Q: What does GGA-PBEsol give for Li3Cu3P2S8 in P1?
A: The enthalpy of formation is -0.7 eV/atom.

Q: What does r²SCAN+SOC give for RbKPb2Sb2 in P3m1?
A: The enthalpy of formation is -0.4 eV/atom.

Q: What does PET-OMat-S (machine-learned potential) give for Sr2Pt3AuSn4 in P-4m2?
A: The enthalpy of formation is -0.7 eV/atom.

Task: estimate the r²SCAN+D3(BJ) result for Al4TeSeS2 in P1.
Answer: enthalpy of formation -0.8 eV/atom

Q: What does r²SCAN-L give for K2AcBiSe4 in P2/m (remark: doubtful: it includes the strain energy of another functional's geometry)?
A: The enthalpy of formation is -1.4 eV/atom.

Task: estimate the DFT-LDA result for NKN (KNaNb2O6) in Cm (remark: doubtful).
Answer: enthalpy of formation -2.9 eV/atom

Task: estimate the r²SCAN result for La2Fe2SiGe3 in P-1.
Answer: enthalpy of formation -0.4 eV/atom

Q: What does r²SCAN give for MgGe2O5 in P-1?
A: The enthalpy of formation is -2.2 eV/atom.

Task: estimate the PET-MAD-S 1.6 (machine-learned potential) result for AgYPo2 in Imma.
Answer: enthalpy of formation -0.7 eV/atom

Q: What does r²SCAN give for PdCu2Sn4 in R-3m?
A: The enthalpy of formation is -0.1 eV/atom.

Task: estimate the r²SCAN result for BaZnGa2In in I-4m2.
Answer: enthalpy of formation -0.5 eV/atom

Q: What does r²SCAN give for Ba2Ag4Sn2SeS5Te2 in P1 (remark: doubtful: it includes the strain energy of another functional's geometry)?
A: The enthalpy of formation is -0.8 eV/atom.

Task: estimate the r²SCAN result for CaLiAs in P-6m2.
Answer: enthalpy of formation -1.1 eV/atom

Task: estimate the GGA-PBEsol result for Pb4SSeTe2 in I4/mmm.
Answer: enthalpy of formation -0.4 eV/atom

Task: estimate the SOGGA result for CaCu4In2Sn in R-3m.
Answer: enthalpy of formation 0.0 eV/atom

Task: estimate the PET-MAD-S 1.6 (machine-learned potential) result for Ir2TiGa in Fm-3m.
Answer: enthalpy of formation -0.8 eV/atom

Q: What does r²SCAN give for C6H22Cl4N2Sn in P-1 (remark: doubtful: it includes the strain energy of another functional's geometry)?
A: The enthalpy of formation is -0.4 eV/atom.

Q: What does GGA-PBEsol give for YPt2B2 in Fddd?
A: The enthalpy of formation is -0.6 eV/atom.

Q: What does r²SCAN give for Ti2Au2AlGa in P-4m2?
A: The enthalpy of formation is -0.5 eV/atom.

Q: What does GGA-PBEsol give for Cd5Hg2S6Se in R3m?
A: The enthalpy of formation is -0.5 eV/atom.

Q: What does r²SCAN+rVV10 give for strontium nickelate (SrNiO3) in Pm-3m (remark: doubtful: it includes the strain energy of another functional's geometry)?
A: The enthalpy of formation is -1.8 eV/atom.

Q: What does GGA-PBEsol give for BaSrSnS4 in I4mm?
A: The enthalpy of formation is -1.3 eV/atom.

Task: estimate the optB88-vdW result for Fe3Se in Cmcm (remark: doubtful: it includes the strain energy of another functional's geometry).
Answer: enthalpy of formation 0.2 eV/atom

Task: estimate the WC result for Ni2GeSi in P4/nmm (remark: doubtful: it includes the strain energy of another functional's geometry).
Answer: enthalpy of formation -0.4 eV/atom

Q: What does HSE give for Cs4CdBi2Cl12 in R-3m?
A: The enthalpy of formation is -1.6 eV/atom.

Q: What does PET-OMat-S (machine-learned potential) give for TiMoSe4 in Cm (remark: doubtful: it includes the strain energy of another functional's geometry)?
A: The enthalpy of formation is -0.8 eV/atom.

Q: What does r²SCAN give for Bi5As4Te in Immm?
A: The enthalpy of formation is 0.0 eV/atom.

Q: What does GGA-PBEsol give for MgZrSi2O7 in C2?
A: The enthalpy of formation is -3.1 eV/atom.

Q: What does HSE give for Rb2Li2ZrTe4 in C222?
A: The enthalpy of formation is -1.2 eV/atom.

Q: What does PET-OMAD-S (machine-learned potential) give for Be2Sn2P3As in C2?
A: The enthalpy of formation is -0.2 eV/atom.

Q: What does GGA-PBEsol give for Sr6AsP2At3 in C2/m (C2/m order with 33% unlike pairs)?
A: The enthalpy of formation is -1.4 eV/atom.

Task: estimate the r²SCAN result for SrCaSnP2 in Cmc2_1.
Answer: enthalpy of formation -0.9 eV/atom